Relaxed structures from a DFT study of Al on Si's site in SiC (F-43m)

They can include metastable forms and reference structures, such as a clean host or a free molecule. Learned potentials proposed many of the starting structures, and made any amorphous part.

A periodic cell (AlC108Si107, charge -1), relaxed in HSE06:
216
Lattice="0 13.0701 0 -13.0701 0 0 0 0 13.0701" pbc="T T T"
Si -4.355 0.003 0.003
Si 0 0 0
Si -10.892 2.178 0
Si -6.535 2.178 0
Si -2.178 2.179 0
Si -8.714 4.356 0
Si -4.358 4.353 0.003
Si -10.892 6.535 0
Si -6.537 6.533 -0.001
Si -13.067 8.715 0.003
Si -8.717 8.712 0.003
Si -10.891 10.892 0
Si -2.177 10.893 -0.001
C -11.98 1.09 1.09
C -7.625 1.089 1.089
C -3.267 1.092 1.092
C -9.803 3.267 1.09
C -5.447 3.264 1.092
C -1.088 3.267 1.089
C -11.981 5.445 1.089
C -7.626 5.444 1.091
C -3.267 5.445 1.09
C -9.806 7.623 1.092
C -5.446 7.624 1.089
C -1.088 7.623 1.09
C -11.978 9.803 1.092
C -7.625 9.803 1.09
C -3.267 9.803 1.089
C -9.803 11.982 1.089
C -5.447 11.982 1.09
C -1.087 11.983 1.091
Si -10.892 0 2.178
Si -6.535 0 2.178
Si -2.178 0 2.178
Si -8.713 2.178 2.178
Si -4.357 2.178 2.178
Si 0 2.178 2.178
Si -10.892 4.357 2.178
Si -6.535 4.357 2.179
Si -2.178 4.357 2.178
Si -8.713 6.535 2.179
Si -4.357 6.535 2.178
Si 0 6.535 2.178
Si -10.892 8.713 2.178
Si -6.535 8.713 2.178
Si -2.179 8.713 2.178
Si -8.713 10.892 2.178
Si -4.357 10.891 2.178
Si 0 10.892 2.179
C -9.803 1.09 3.267
C -5.447 1.092 3.264
C -1.088 1.089 3.267
C -11.98 3.267 3.267
C -7.625 3.267 3.267
C -3.267 3.264 3.264
C -9.803 5.445 3.267
C -5.447 5.445 3.267
C -1.087 5.444 3.265
C -11.978 7.623 3.264
C -7.625 7.623 3.267
C -3.267 7.624 3.267
C -9.806 9.803 3.264
C -5.446 9.803 3.267
C -1.088 9.803 3.267
C -11.981 11.982 3.267
C -7.626 11.983 3.265
C -3.267 11.982 3.266
Si -8.714 0 4.356
Si -4.358 0.003 4.353
Si -0.001 -0.001 4.358
Si -10.892 2.178 4.357
Si -6.535 2.179 4.356
Si -2.178 2.178 4.356
Si -8.712 4.358 4.358
Si -4.355 4.353 4.353
Si 0 4.356 4.356
Si -10.891 6.535 4.356
Si -6.532 6.538 4.36
Si -2.177 6.533 4.357
Si -13.067 8.712 4.353
Si -8.717 8.715 4.353
Si -4.357 8.713 4.362
Si -10.892 10.892 4.356
Si -6.537 10.893 4.357
Si -2.181 10.889 4.36
C -11.981 1.089 5.445
C -7.626 1.091 5.444
C -3.267 1.09 5.445
C -9.803 3.267 5.445
C -5.447 3.267 5.445
C -1.087 3.265 5.444
C -11.979 5.444 5.444
C -7.624 5.446 5.446
C -3.267 5.433 5.433
C -9.803 7.623 5.445
C -5.446 7.624 5.446
C -1.076 7.624 5.433
C -11.98 9.803 5.445
C -7.637 9.803 5.433
C -3.267 9.803 5.446
C -9.805 11.983 5.444
C -5.446 11.994 5.433
C -1.089 11.981 5.446
Si -10.892 0 6.535
Si -6.537 0 6.533
Si -8.713 2.179 6.535
Si -4.357 2.178 6.535
Si 0 2.178 6.535
Si -10.891 4.357 6.535
Si -6.532 4.36 6.538
Si -2.177 4.357 6.533
Si -8.709 6.538 6.538
Si -4.341 6.535 6.535
Si 0 6.533 6.533
Si -10.892 8.713 6.535
Si -6.535 8.729 6.535
Si -2.179 8.697 6.535
Si -8.713 10.893 6.533
Si -4.373 10.891 6.535
Si -0.004 10.889 6.538
Si -2.181 13.066 6.538
C -9.806 1.092 7.623
C -5.446 1.089 7.624
C -1.088 1.09 7.623
C -11.978 3.264 7.623
C -7.625 3.267 7.623
C -3.267 3.267 7.624
C -9.803 5.445 7.623
C -5.446 5.446 7.624
C -1.076 5.433 7.624
C -11.981 7.624 7.624
C -7.624 7.624 7.624
C -3.215 7.572 7.571
C -9.803 9.803 7.624
C -1.09 9.803 7.624
C -5.499 9.855 7.571
C -11.98 11.982 7.623
C -7.637 11.994 7.624
C -3.267 11.98 7.624
Si -13.067 0.003 8.715
Si -8.717 0.003 8.711
Si -10.892 2.178 8.713
Si -6.535 2.178 8.713
Si -2.179 2.178 8.713
Si -13.067 4.353 8.711
Si -8.717 4.353 8.715
Si -4.357 4.362 8.713
Si -10.892 6.535 8.713
Si -6.535 6.535 8.729
Si -2.179 6.535 8.697
Si -8.708 8.713 8.713
Al -4.357 8.713 8.713
Si -0.005 8.714 8.713
Si -10.892 10.891 8.713
Si -6.535 10.891 8.697
Si -2.179 10.891 8.729
Si -4.357 13.065 8.713
C -11.978 1.092 9.803
C -7.625 1.09 9.803
C -3.267 1.089 9.803
C -9.806 3.264 9.803
C -5.446 3.267 9.803
C -1.088 3.267 9.803
C -11.98 5.445 9.803
C -7.637 5.433 9.803
C -3.268 5.446 9.802
C -9.803 7.624 9.803
C -1.09 7.624 9.802
C -11.981 9.803 9.803
C -7.624 9.803 9.802
C -9.803 11.982 9.803
C -5.446 11.98 9.802
C -1.076 11.994 9.803
C -5.499 7.572 9.855
C -3.215 9.855 9.855
Si -10.891 0 10.892
Si -2.177 0 10.893
Si -8.713 2.178 10.892
Si -4.357 2.178 10.891
Si 0 2.179 10.892
Si -10.892 4.357 10.892
Si -6.537 4.357 10.893
Si -2.181 4.36 10.888
Si -8.713 6.533 10.893
Si -4.373 6.535 10.891
Si -0.004 6.538 10.888
Si -10.892 8.713 10.891
Si -6.535 8.697 10.891
Si -2.179 8.729 10.891
Si -8.71 10.889 10.888
Si -4.341 10.891 10.891
Si 0 10.893 10.893
Si -6.532 13.066 10.888
C -9.803 1.089 11.982
C -5.447 1.09 11.982
C -1.087 1.091 11.983
C -11.981 3.267 11.982
C -7.626 3.265 11.983
C -3.267 3.267 11.982
C -9.805 5.444 11.983
C -5.446 5.433 11.994
C -1.089 5.446 11.981
C -11.98 7.623 11.982
C -7.637 7.624 11.994
C -3.268 7.624 11.98
C -9.803 9.803 11.982
C -5.446 9.803 11.98
C -1.076 9.803 11.994
C -11.979 11.983 11.983
C -7.624 11.981 11.981
C -3.267 11.994 11.994
Si -8.712 -0.001 13.069
Si -0.001 4.358 13.069
Si -2.181 6.538 13.066
Si -4.357 8.713 13.064
Si -6.532 10.889 13.066

A periodic cell (AlC108Si107, net moment 1 μB), relaxed in HSE06:
216
Lattice="0 13.0701 0 -13.0701 0 0 0 0 13.0701" pbc="T T T"
Si -8.715 0 0
Si -4.365 0.006 0.006
Si -10.892 2.178 -0.001
Si -6.538 2.179 0.002
Si -2.18 2.179 0
Si -8.714 4.356 0.001
Si -4.358 4.351 0.006
Si 0 4.355 0
Si -10.891 6.532 0.002
Si -6.538 6.532 0.002
Si -2.178 6.53 0.003
Si -13.064 8.705 0.006
Si -8.719 8.712 0.006
Si -4.358 8.712 0.001
Si -10.891 10.891 0
Si -6.54 10.892 0.003
Si -2.181 10.889 0.003
C -11.982 1.088 1.088
C -7.626 1.089 1.089
C -3.267 1.09 1.09
C -9.804 3.266 1.09
C -5.447 3.264 1.093
C -1.089 3.266 1.088
C -11.981 5.444 1.089
C -7.626 5.444 1.092
C -3.267 5.443 1.092
C -9.806 7.623 1.093
C -5.447 7.623 1.09
C -1.088 7.621 1.091
C -11.98 9.803 1.09
C -7.627 9.803 1.092
C -3.268 9.802 1.09
C -9.804 11.981 1.088
C -5.449 11.982 1.091
C -1.089 11.981 1.089
Si -10.892 0 2.178
Si -6.538 0.002 2.179
Si -2.18 0 2.178
Si -8.714 2.179 2.179
Si -4.359 2.179 2.179
Si 0 2.178 2.178
Si -10.891 4.356 2.179
Si -6.536 4.357 2.18
Si -2.178 4.355 2.179
Si -13.068 6.532 2.179
Si -8.713 6.534 2.18
Si -4.356 6.535 2.179
Si -10.891 8.711 2.179
Si -6.535 8.714 2.179
Si -2.178 8.712 2.18
Si -8.715 10.892 2.179
Si -4.358 10.892 2.18
Si 0 10.891 2.178
C -9.804 1.09 3.266
C -5.447 1.093 3.264
C -1.089 1.089 3.266
C -11.98 3.266 3.266
C -7.625 3.268 3.268
C -3.267 3.265 3.265
C -9.802 5.445 3.268
C -5.446 5.446 3.268
C -1.087 5.443 3.265
C -11.977 7.623 3.264
C -7.624 7.624 3.268
C -3.267 7.624 3.267
C -9.805 9.803 3.265
C -5.446 9.803 3.267
C -1.088 9.803 3.266
C -11.981 11.981 3.266
C -7.627 11.983 3.265
C -3.267 11.982 3.266
Si -8.714 0.001 4.356
Si -4.358 0.006 4.351
Si 0 0 4.355
Si -10.891 2.179 4.356
Si -6.536 2.18 4.357
Si -2.178 2.179 4.355
Si -13.069 4.356 4.356
Si -8.712 4.358 4.358
Si -4.356 4.354 4.354
Si -10.89 6.534 4.357
Si -6.532 6.538 4.36
Si -2.175 6.534 4.355
Si -13.064 8.712 4.351
Si -8.716 8.714 4.354
Si -4.355 8.715 4.359
Si -10.891 10.892 4.355
Si -6.536 10.895 4.355
Si -2.179 10.891 4.357
C -11.981 1.089 5.444
C -7.626 1.092 5.444
C -3.267 1.092 5.443
C -9.802 3.268 5.445
C -5.446 3.269 5.446
C -1.087 3.266 5.443
C -11.978 5.444 5.444
C -7.622 5.448 5.448
C -3.264 5.437 5.437
C -9.801 7.624 5.446
C -1.074 7.624 5.431
C -11.978 9.803 5.443
C -7.633 9.806 5.437
C -3.266 9.804 5.445
C -9.804 11.983 5.443
C -5.447 11.996 5.432
C -1.088 11.982 5.444
C -5.442 7.628 5.45
Si -10.891 0.002 6.532
Si -6.538 0.002 6.532
Si -2.178 0.003 6.53
Si -13.068 2.179 6.532
Si -8.713 2.18 6.534
Si -4.356 2.179 6.534
Si -10.89 4.357 6.534
Si -6.532 4.36 6.537
Si -2.175 4.355 6.534
Si -13.068 6.532 6.532
Si -8.71 6.538 6.537
Si -4.344 6.534 6.534
Si -10.891 8.714 6.534
Si -6.536 8.726 6.534
Si -2.171 8.701 6.524
Si -13.067 10.892 6.53
Si -8.715 10.895 6.534
Si -4.369 10.899 6.524
C -9.806 1.093 7.623
C -5.447 1.09 7.623
C -1.088 1.091 7.621
C -11.977 3.264 7.623
C -7.624 3.269 7.624
C -3.267 3.268 7.624
C -9.801 5.446 7.624
C -1.074 5.432 7.623
C -5.442 5.45 7.628
C -11.98 7.623 7.623
C -7.62 7.628 7.628
C -3.201 7.581 7.581
C -9.803 9.803 7.624
C -1.084 9.802 7.618
C -5.489 9.869 7.581
C -11.979 11.982 7.621
C -7.638 11.996 7.623
C -3.268 11.986 7.618
Si -13.064 0.006 8.705
Si -8.719 0.006 8.712
Si -4.358 0.001 8.712
Si -10.891 2.179 8.711
Si -6.535 2.179 8.714
Si -2.178 2.18 8.712
Si -13.064 4.351 8.712
Si -8.716 4.354 8.714
Si -4.355 4.359 8.715
Si -10.891 6.535 8.714
Si -6.536 6.534 8.726
Si -2.171 6.524 8.701
Si -8.711 8.715 8.715
Al -4.388 8.682 8.682
Si 0.001 8.712 8.712
Si -10.89 10.892 8.712
Si -6.546 10.899 8.701
Si -2.168 10.902 8.69
C -11.98 1.09 9.803
C -7.627 1.092 9.803
C -3.268 1.09 9.802
C -9.805 3.265 9.803
C -5.446 3.268 9.803
C -1.088 3.266 9.803
C -11.978 5.443 9.803
C -7.633 5.437 9.806
C -3.266 5.445 9.804
C -9.803 7.624 9.803
C -1.084 7.619 9.802
C -11.98 9.802 9.802
C -7.625 9.804 9.804
C -9.804 11.982 9.803
C -5.452 11.986 9.802
C -1.079 11.991 9.805
C -5.489 7.581 9.869
C -3.181 9.889 9.889
Si -10.891 0 10.89
Si -6.54 0.003 10.892
Si -2.181 0.003 10.889
Si -8.715 2.179 10.892
Si -4.358 2.18 10.892
Si 0 2.179 10.89
Si -10.891 4.355 10.892
Si -6.536 4.355 10.895
Si -2.179 4.357 10.891
Si -13.067 6.53 10.892
Si -8.715 6.534 10.895
Si -4.369 6.524 10.899
Si -10.89 8.712 10.892
Si -6.546 8.701 10.899
Si -2.168 8.69 10.902
Si -13.067 10.889 10.889
Si -8.713 10.891 10.891
Si -4.38 10.902 10.902
C -9.804 1.089 11.981
C -5.449 1.091 11.982
C -1.089 1.089 11.981
C -11.981 3.266 11.981
C -7.627 3.266 11.983
C -3.267 3.266 11.982
C -9.804 5.443 11.983
C -5.447 5.432 11.996
C -1.088 5.444 11.982
C -11.979 7.621 11.982
C -7.638 7.624 11.996
C -3.268 7.619 11.986
C -9.804 9.803 11.982
C -5.452 9.802 11.986
C -1.079 9.806 11.99
C -11.981 11.981 11.981
C -7.626 11.982 11.982
C -3.264 11.991 11.99
Si -0.001 -0.001 13.069

A periodic cell (AlC108Si107, charge -1), relaxed in HSE06:
216
Lattice="0 13.0701 0 -13.0701 0 0 0 0 13.0701" pbc="T T T"
Si -4.355 0.003 0.003
Si 0 0 -0.001
Si -10.892 2.178 -0.001
Si -6.535 2.178 -0.001
Si -2.178 2.179 -0.001
Si -8.714 4.356 -0.001
Si -4.358 4.353 0.003
Si -10.892 6.535 -0.001
Si -6.537 6.533 -0.001
Si -13.066 8.715 0.003
Si -8.717 8.712 0.003
Si -10.891 10.892 -0.001
Si -2.177 10.893 -0.001
C -11.98 1.09 1.089
C -7.625 1.089 1.088
C -3.267 1.092 1.092
C -9.803 3.267 1.089
C -5.446 3.264 1.092
C -1.088 3.267 1.088
C -11.981 5.445 1.088
C -7.626 5.444 1.09
C -3.267 5.445 1.089
C -9.806 7.623 1.092
C -5.446 7.624 1.088
C -1.088 7.623 1.089
C -11.977 9.803 1.092
C -7.625 9.803 1.089
C -3.267 9.803 1.088
C -9.802 11.982 1.088
C -5.447 11.982 1.089
C -1.087 11.983 1.09
Si -10.892 0 2.177
Si -6.535 0 2.177
Si -2.178 0 2.178
Si -8.713 2.178 2.177
Si -4.357 2.178 2.177
Si 0 2.178 2.177
Si -10.892 4.357 2.177
Si -6.535 4.356 2.178
Si -2.178 4.356 2.177
Si -8.713 6.535 2.178
Si -4.357 6.535 2.177
Si 0 6.535 2.177
Si -10.892 8.713 2.177
Si -6.535 8.713 2.177
Si -2.179 8.713 2.177
Si -8.713 10.892 2.177
Si -4.357 10.891 2.177
Si 0 10.892 2.178
C -9.803 1.09 3.266
C -5.446 1.092 3.263
C -1.088 1.089 3.267
C -11.98 3.267 3.266
C -7.625 3.267 3.267
C -3.267 3.264 3.263
C -9.802 5.445 3.267
C -5.447 5.445 3.266
C -1.087 5.444 3.265
C -11.977 7.623 3.263
C -7.625 7.623 3.266
C -3.267 7.624 3.267
C -9.806 9.803 3.263
C -5.446 9.803 3.267
C -1.088 9.803 3.266
C -11.981 11.982 3.267
C -7.626 11.983 3.265
C -3.267 11.982 3.266
Si -8.714 0 4.356
Si -4.358 0.003 4.352
Si -0.001 -0.001 4.357
Si -10.892 2.178 4.356
Si -6.535 2.179 4.356
Si -2.178 2.178 4.356
Si -8.712 4.358 4.357
Si -4.355 4.353 4.352
Si 0 4.356 4.356
Si -10.891 6.535 4.356
Si -6.532 6.538 4.359
Si -2.177 6.533 4.356
Si -13.066 8.712 4.352
Si -8.717 8.715 4.352
Si -4.357 8.713 4.361
Si -10.892 10.892 4.356
Si -6.537 10.893 4.356
Si -2.181 10.889 4.359
C -11.981 1.089 5.444
C -7.626 1.091 5.443
C -3.267 1.09 5.444
C -9.802 3.267 5.444
C -5.447 3.267 5.444
C -1.087 3.265 5.443
C -11.979 5.444 5.443
C -7.624 5.446 5.445
C -3.267 5.433 5.432
C -9.803 7.623 5.444
C -5.446 7.624 5.445
C -1.076 7.624 5.432
C -11.98 9.803 5.444
C -7.637 9.803 5.432
C -3.267 9.803 5.445
C -9.805 11.983 5.443
C -5.446 11.994 5.432
C -1.089 11.981 5.445
Si -10.892 0 6.534
Si -6.537 0 6.532
Si -8.713 2.179 6.534
Si -4.357 2.178 6.535
Si 0 2.178 6.534
Si -10.891 4.356 6.534
Si -6.532 4.36 6.537
Si -2.177 4.357 6.532
Si -8.71 6.538 6.537
Si -4.341 6.535 6.534
Si 0 6.533 6.532
Si -10.892 8.713 6.535
Si -6.535 8.729 6.534
Si -2.179 8.697 6.534
Si -8.713 10.893 6.532
Si -4.373 10.891 6.534
Si -0.003 10.889 6.537
Si -2.181 13.066 6.537
C -9.806 1.092 7.623
C -5.446 1.089 7.623
C -1.088 1.09 7.622
C -11.977 3.264 7.623
C -7.625 3.267 7.623
C -3.267 3.267 7.623
C -9.803 5.445 7.623
C -5.446 5.446 7.623
C -1.076 5.433 7.623
C -11.981 7.624 7.623
C -7.624 7.624 7.623
C -3.215 7.571 7.571
C -9.803 9.803 7.623
C -1.09 9.803 7.623
C -5.498 9.855 7.571
C -11.98 11.982 7.622
C -7.637 11.994 7.623
C -3.267 11.98 7.623
Si -13.066 0.003 8.714
Si -8.717 0.003 8.711
Si -10.892 2.178 8.712
Si -6.535 2.178 8.712
Si -2.179 2.178 8.712
Si -13.066 4.353 8.711
Si -8.717 4.353 8.714
Si -4.357 4.362 8.712
Si -10.892 6.535 8.712
Si -6.535 6.535 8.728
Si -2.179 6.535 8.697
Si -8.708 8.713 8.712
Al -4.357 8.713 8.712
Si -0.005 8.713 8.712
Si -10.892 10.891 8.712
Si -6.535 10.891 8.697
Si -2.179 10.891 8.728
Si -4.357 13.065 8.712
C -11.977 1.092 9.802
C -7.625 1.09 9.802
C -3.267 1.089 9.802
C -9.806 3.264 9.802
C -5.446 3.267 9.802
C -1.088 3.267 9.802
C -11.98 5.445 9.802
C -7.637 5.433 9.802
C -3.267 5.446 9.802
C -9.803 7.624 9.802
C -1.09 7.624 9.802
C -11.981 9.803 9.802
C -7.624 9.803 9.802
C -9.803 11.982 9.802
C -5.446 11.98 9.802
C -1.076 11.994 9.802
C -5.498 7.571 9.854
C -3.215 9.855 9.854
Si -10.891 0 10.891
Si -2.177 0 10.892
Si -8.713 2.178 10.891
Si -4.357 2.178 10.89
Si 0 2.179 10.891
Si -10.892 4.356 10.891
Si -6.537 4.357 10.892
Si -2.181 4.36 10.888
Si -8.713 6.533 10.892
Si -4.373 6.535 10.891
Si -0.003 6.538 10.888
Si -10.892 8.713 10.89
Si -6.535 8.697 10.891
Si -2.179 8.729 10.891
Si -8.71 10.889 10.888
Si -4.341 10.891 10.891
Si 0 10.893 10.892
Si -6.532 13.066 10.888
C -9.802 1.089 11.981
C -5.447 1.09 11.981
C -1.087 1.091 11.982
C -11.981 3.267 11.981
C -7.626 3.265 11.982
C -3.267 3.267 11.981
C -9.805 5.444 11.982
C -5.446 5.433 11.993
C -1.089 5.446 11.98
C -11.98 7.623 11.981
C -7.637 7.624 11.993
C -3.267 7.624 11.98
C -9.803 9.803 11.981
C -5.446 9.803 11.98
C -1.076 9.803 11.993
C -11.979 11.983 11.982
C -7.624 11.981 11.98
C -3.267 11.994 11.993
Si -8.712 -0.001 13.068
Si -0.001 4.358 13.068
Si -2.181 6.538 13.066
Si -4.357 8.713 13.064
Si -6.532 10.889 13.066
